Q: What does r2SCAN give for HfO$_{8}$Zr$_{3}$ (space group #12)?
A: The average distance from the Zr site to its 6 nearest neighbors is 2.107 Å.

Q: What does SevenNet-0 (machine-learned potential) give for Hg$_{4}$SSe$_{2}$Te (space group #160)?
A: The cell volume per atom is 31.3 Å³ per atom.

Task: estimate the HSE06 result for HfN$_{4}$Zn$_{2}$Zr (space group #10).
Answer: bulk elastic modulus 208 GPa

Task: estimate the PET-MAD-S 1.6 (machine-learned potential) result for Mg$_{4}$SSe$_{2}$Te (space group #121).
Answer: G$_{H}$ 17.55 GPa, modulus of elasticity (Hill average) 46.79 GPa, C11 60.42 GPa, C12 39.66 GPa, C13 40.07 GPa and C33 59.50 GPa